Computed values

## vanadium tantalum niobium nitride V₂TaNbN₄ in P3m1
rSCAN results
average DOS within approximately ±0.2 eV of the Fermi level: 0.564 states/eV per atom

## rock salt TaC, -1.5% biaxial strain in the (110) plane
DFT-PBEsol results
average DOS within approximately ±0.2 eV of the Fermi level: 0.302 states/eV per atom
average band velocity magnitude at E_F: 9.666 10⁵ m/s
total energy per atom referenced to zero strain: 10.43 meV/atom
average of the two in-plane principal stresses (tension taken as positive): -10.76 GPa

## NbAuAl2 in P4/mmm
revTPSS results
average DOS within approximately ±0.2 eV of the Fermi level: 0.367 states/eV per atom
average band velocity magnitude at E_F: 4.887 10⁵ m/s

## CaCuAl₆ intermetallic in P4/mmm
DFT-r2SCAN results
average DOS within approximately ±0.2 eV of the Fermi level: 0.189 states/eV per atom

## TaRuRhGa intermetallic in F4̄3m, on the lattice of ZrRuRhGa
DFT-HSE06 results
average DOS within approximately ±0.2 eV of the Fermi level: 0.768 states/eV per atom
average band velocity magnitude at E_F: 2.882 10⁵ m/s

## Ti₃Ga intermetallic in Pm3̄m
DFT-PBEsol results
average DOS within approximately ±0.2 eV of the Fermi level: 0.935 states/eV per atom
ħω_p (directional average): 3.505 eV
direction-averaged resistivity scaling figure of merit (ρ_0λ): 12.02 10⁻¹⁶ Ω m²

## tantalum titanium vanadium carbide TaTi₄VC₃ in P3m1
DFT-HSE06 results
average DOS within approximately ±0.2 eV of the Fermi level: 0.370 states/eV per atom
spin polarization around the Fermi energy: 19.97 %
largest local spin magnetic moment μ_spin: 0.466 Bohr magnetons

## Ti₂TaIn intermetallic in P4/mmm
optB88-vdW results
average DOS within approximately ±0.2 eV of the Fermi level: 0.996 states/eV per atom
average band velocity magnitude at E_F: 3.247 10⁵ m/s

## ZrAuCu₄ intermetallic in F4̄3m, -0.8% biaxial strain in the (111) plane
DFT-r2SCAN results
average DOS within approximately ±0.2 eV of the Fermi level: 0.526 states/eV per atom
total energy per atom referenced to zero strain: 1.708 meV/atom
average of the two in-plane principal stresses (tension taken as positive): -2.504 GPa

## ZrPdGeSi in Pmn21, on the lattice of ZrNiGeSi
DFT-r2SCAN results
average DOS within approximately ±0.2 eV of the Fermi level: 0.243 states/eV per atom

## TiVGe₂Si₂ in C2, on the lattice of TiNbGe2Si2
DFT-PBEsol results
average DOS within approximately ±0.2 eV of the Fermi level: 0.413 states/eV per atom
ħω_p (directional average): 3.557 eV
direction-averaged resistivity scaling figure of merit (ρ_0λ): 20.19 10⁻¹⁶ Ω m²

## HfTaMo₂ intermetallic in P4/mmm
OFR2 results
average DOS within approximately ±0.2 eV of the Fermi level: 1.219 states/eV per atom
average band velocity magnitude at E_F: 4.604 10⁵ m/s

## MgLa₂Y intermetallic in P4mm, -0.8% biaxial strain in the (001) plane
DFT-r2SCAN results
average DOS within approximately ±0.2 eV of the Fermi level: 1.248 states/eV per atom
average band velocity magnitude at E_F: 2.922 10⁵ m/s
total energy per atom referenced to zero strain: 0.375 meV/atom
average of the two in-plane principal stresses (tension taken as positive): -0.193 GPa

## Mo₃CuAl₂ intermetallic in Pm, on the lattice of Ti3CuAl2
DFT (LDA) results
average DOS within approximately ±0.2 eV of the Fermi level: 0.745 states/eV per atom

## strontium nickel germanide SrNi₂Ge₂ in I4/mmm
AM05 results
average DOS within approximately ±0.2 eV of the Fermi level: 0.635 states/eV per atom

## Au₂PdSn intermetallic in I4̄m2
DFT-HSE06 results
average DOS within approximately ±0.2 eV of the Fermi level: 0.318 states/eV per atom
average band velocity magnitude at E_F: 10.18 10⁵ m/s